First-principles data

BaAcGaO$_4$ in I4mm was studied in DFT (r2SCAN), where its ε(0) equals 24.7.
Ag3Cd2BiO6 in C2/m (-3% biaxial strain in the (010) plane) was studied in mBEEF, where its calculated VBM–CBM gap equals 0.00 eV.
Within PET-OMAD-S (machine-learned potential), ordered Ga$_{1.5}$Al$_{0.5}$NSb in Cmm2 (with the lattice vectors of Ga$_3$AlN$_2$As$_2$) (remark: without LO-TO splitting) is found to have a highest phonon wavenumber at q = 0 (without LO–TO splitting) of 646 cm⁻¹.
Within DFT (PBEsol), Co4Sb3AsS4 in P1 is found to have a calculated VBM–CBM gap of 0.41 eV.
Within DFT (PBEsol), cubic CsCdCl3 in Pm-3m (remark: without LO-TO splitting) is found to have a highest phonon wavenumber at q = 0 (without LO–TO splitting) of 234 cm⁻¹.
YZn$_2$ in Imma was studied in DFT (PBEsol), where its bulk modulus B equals 76 GPa.
Within DFT (r2SCAN), BaMg2Au2 in I4/mmm is found to have a lowest q = 0 optical phonon frequency ν$_{opt}$ (minus sign if imaginary) of 66.74 cm⁻¹.
SrOsRuO$_6$ in P312 was studied in MACE-MPA-0 (machine-learned potential), where its cell volume per atom equals 14.6 A^3/atom.